crystal, symmetry, system, theory, remark, "average phonon-defect relaxation rate 1/τ at 2 THz, force-constant change only [ns⁻¹]", "average phonon-defect relaxation rate 1/τ at 3 THz, force-constant change only [ns⁻¹]", "average phonon-defect relaxation rate 1/τ at 4 THz, force-constant change only [ns⁻¹]", "average phonon-defect relaxation rate 1/τ at 6 THz, force-constant change only [ns⁻¹]", "average phonon-defect relaxation rate 1/τ at 8 THz, force-constant change only [ns⁻¹]", "average phonon-defect relaxation rate 1/τ at 12 THz, force-constant change only [ns⁻¹]"
4H-SiC, P63mc, "Cl on C's site, 4H polytype, hexagonal (h) C site, charge +3, no free-carrier scattering, 1e20 defects/cm³", r2SCAN + T-matrix and Boltzmann transport, this method missed its lab check on dopants that give free carriers; the defect's scattering is probably a little low, 0.13, 0.71, 2.5, 24, 150, 92